{"formula": "amorphous InGaZnO4 (cooled at 270 K/ps)", "case": "12 O atoms (those within 4 Å of the defect) at an O vacancy (charge 0; the missing O was bonded to 2 In and 2 Zn; nearest metals Zn at 1.7 Å, In at 1.9 Å, In at 2.1 Å, Zn at 2.6 Å and Zn at 3.2 Å)", "xc": "r²SCAN", "remark": "not checked against measurements; a learned potential made the glass", "site-averaged initial-state O 1s CLBE shift relative to the same sites without the defect [eV]": 0.06}